2H-VTe2 (space group P63/mmc), sheet, 4 layers
functional: rev-vdW-DF2
magnetic moment: 0.30 μB/atom